Computed values

Calculations on Zr₂TaMoC₄ [C2/m, #12] with PET-OMat-S (machine-learned potential) yield a compression modulus of 267 GPa.

With PBE0@PBE, we obtain for PbCl₂ [Fm-3m, #225] a calculated direct gap Eg,dir of 5.947 eV. As measured, PbCl2 (orthorhombic, Pnma) has a band gap of 4.86 eV (5 K, from n=1 and n=2 excitons, assumed hydrogenic, exciton series).

With DFT-PBEsol, we obtain for EuPbSeTe [R3m, #160] (+1.5% biaxial strain in the (0001) plane, other dimensions held) a magnetic moment per atom of 1.75 μB/atom.

With DFT-PBEsol, we obtain for Nb₈Ni₂SiSb [P422, #89] a mass density of 8.509 g/cm³, an average nearest-neighbor distance of 2.553 angstrom, an a-axis length of 6.235 angstrom, a c lattice constant of 5.073 angstrom and a mean Sb-site bond distance (CN = 10) of 2.737 angstrom.

With TPSS, we obtain for ordered Hf₀.₅Zr₀.₅O₂ [R-3m, #166] an average electron effective mass of 0.89 mₑ.

With DFT-PBEsol, we obtain for TiO₂ [Pnma, #62] an average electron effective mass of 0.88 mₑ. As measured, TiO2 (anatase, I41/amd) has an electron mass of 1 m_e (smallest effective mass, slightly oxygen-deficient).

Calculations on LaNi₂ZnSi [I4mm, #107] with PET-OMat-S (machine-learned potential) yield a C11 of 155.9 GPa, a C12 of 54.03 GPa, a C13 of 84.53 GPa, a C33 of 119.6 GPa and a C44 of -17.40 GPa.

With EAM (force field), we obtain for TiTaW₆ [Pmmm, #47] a GH of 128.1 GPa, an isotropic Young's modulus in the Voigt–Reuss–Hill (VRH) scheme of 330.1 GPa, a Poisson's ratio from the Hill-averaged bulk and shear moduli of 0.288, a longitudinal wave velocity of the polycrystalline aggregate of 5.026 km s⁻¹, a shear sound speed (polycrystalline) of 2.742 km s⁻¹ and a Debye temperature derived from elastic moduli of 359.7 K.

Calculations on ZnSiSb₂ [P3m1, #156] with DFT-PBE yield a lowest optical-branch frequency at the BZ center (negative for an imaginary mode) of 40.08 cm⁻¹.

Calculations on Cu₂In₅ [I4/mmm, #139] with DFT-PBE yield a heat of formation of 0.08 eV per atom.

Calculations on WMnFe4 [P63mc] with DFT-PBEsol yield a density of states N(E) averaged over approximately EF ± 0.4 eV of 1.333 states/eV per atom, a spin polarization near the Fermi level of -2.18 % and a largest local magnetic moment (spin contribution) of 2.639 μ_B.

Calculations on Ag₄CuAl₅ [P-6m2, #187] (-2.25% uniaxial strain along [0001], other dimensions held) with DFT-PBEsol (remark: doubtful) yield an energy relative to the unstrained structure of 5.744 meV/atom.